Calculated properties

Crystal, Method, Remark, Barrier height ΦBp [eV]
film of crystalline Nb3ZrN4 on a-ZrO2, r²SCAN with HSE06 band edges, a learned potential made the glass; doubtful, 4.191